First-principles data

| Compound | Space group | Case | Functional | DOS within ~0.2 eV of EF [states/eV per atom] |
|---|---|---|---|---|
| hexagonal Zr6Si2Al | P-62m | on the lattice of Zr6Ga2Al | DFT-LDA | 1.115 |